Calculations on SiH₃ adsorbed on the Mo(110) surface precovered with 8.0 × 10^14 O atoms/cm² (1.12 nm² cell) with rev-vdW-DF2 (remark: the layer rearranges into a higher form than its reference, and a lower one may exist; an adsorbed state may be short-lived) yield a shortest bond from adsorbate Si to surface Mo of 2.52 Å, a shortest bond from adsorbate H to surface Mo of 1.86 Å and a longest Si-H bond length within the adsorbate of 1.72 Å.